alpha-quartz silicon dioxide (P3221, No. 154), complex of a Li interstitial defect and Al on the Si site, charge -1, spin 1/2, about C1 symmetry, nucleus: Li with 4 O at 1.83 to 1.96 Å, 1 Al at 2.56 Å and 1 Si at 2.62 Å, part of the defect, 3.45 Å from the atom with the most spin by HSE (remark: this charge is never the stable one) → ⁷Li isotropic hyperfine coupling constant 11.0 MHz, anisotropic ⁷Li hyperfine constant b (A∥ = a + 2b) 1.59 MHz, ⁷Li quadrupolar coupling constant C_Q 0.07 MHz, ∫(ρ↑ − ρ↓) dV over the atom's Voronoi cell 0.015 electrons, s-projected spin magnetization within the atom's PAW sphere 0.001 electrons, p-projected spin magnetization within the atom's PAW sphere 0.002 electrons